compound & case & method & remark & average F–Ga ICOHP of added F bonded to 1 Ga [eV] & mean ICOBI per F–Ga bond, added F with 1 Ga neighbors \\
\hline
initially bare GaN(10-10), after adsorbing 6.1 HF per nm² & 0.99 nm² cell & r2SCAN+rVV10 & from a provisional projection & -7.02 & 0.65 \\
OH-terminated a-InGaZnO$_4$ (rearranged) after substitution of F for 0.9 OH per nm² & periodic surface cell, 1.16 nm² in area & r2SCAN+rVV10 & from a provisional projection; one patch of a glass that a learned potential made & -6.61 & 0.61 \\